Calculated properties

SrWO₄ (strontium tungstate) [Cmc2₁]
functional: PBE0
remark: doubtful: it includes the strain energy of another functional's geometry
ΔE relative to I41/a: 93.00 meV/atom